Formula & Symmetry & Case & Method & Result \\
\hline
ordered Ta0.5Nb0.5P & No. 123 & - & TPSS & near-Fermi-level density of states (DOS, window half-width ≈ 0.2 eV) 0.709 states/eV per atom \\
B2 ScRu & - & +1% biaxial strain in the (001) plane, other dimensions held & DFT (r2SCAN) & near-Fermi-level density of states (DOS, window half-width ≈ 0.2 eV) 0.823 states/eV per atom; mean Fermi speed 5.732 10⁵ m/s; orientationally averaged unscreened plasma frequency 7.488 eV; ab-plane unscreened plasma frequency 7.461 eV; c-axis Drude plasma frequency 7.541 eV; bulk resistivity × MFP, directional mean 6.580 10⁻¹⁶ Ω m² \\
intermetallic TiWCuNi & No. 216 & on the lattice of TiWMoNi & DFT (PBEsol) & near-Fermi-level density of states (DOS, window half-width ≈ 0.2 eV) 1.378 states/eV per atom; mean Fermi speed 1.991 10⁵ m/s; spin polarization near the Fermi level -7.22 %; highest spin moment of any atom 0.228 μB \\
Ni2AgSi & Fm-3m & - & DFT-LDA & near-Fermi-level density of states (DOS, window half-width ≈ 0.2 eV) 0.529 states/eV per atom; mean Fermi speed 6.216 10⁵ m/s \\
rock-salt VC & Fm-3m & - & vdW-DF-cx & near-Fermi-level density of states (DOS, window half-width ≈ 0.2 eV) 0.550 states/eV per atom; mean Fermi speed 4.779 10⁵ m/s \\
hcp Mg & P63/mmc & +0.5% biaxial strain in the (0001) plane & DFT (PBEsol) & near-Fermi-level density of states (DOS, window half-width ≈ 0.2 eV) 0.430 states/eV per atom; orientationally averaged unscreened plasma frequency 7.713 eV; ab-plane unscreened plasma frequency 7.537 eV; c-axis Drude plasma frequency 8.053 eV; bulk resistivity × MFP, directional mean 9.621 10⁻¹⁶ Ω m²; ρλ perpendicular to the c-axis 9.970 10⁻¹⁶ Ω m² \\
YSe & Fm-3m & on the lattice of YS & DFT (PBE) & near-Fermi-level density of states (DOS, window half-width ≈ 0.2 eV) 0.438 states/eV per atom; mean Fermi speed 9.348 10⁵ m/s; orientationally averaged unscreened plasma frequency 7.005 eV; bulk resistivity × MFP, directional mean 9.777 10⁻¹⁶ Ω m² \\
Ti2CuAl & P4/mmm & - & DFT (r2SCAN) & near-Fermi-level density of states (DOS, window half-width ≈ 0.2 eV) 0.844 states/eV per atom \\